Compound  Space group  Method  Long-wavelength index of refraction  ε<sub>∞</sub>  Real refractive index (589 nm)  Optical birefringence (λ → ∞)  Optical anisotropy Δn (589 nm)  Abbe number
MgRb<sub>4</sub>F<sub>6</sub>  R-3c  r²SCAN shifted to the HSE06 gap  1.43  2.04  1.43  0.003  0.003  100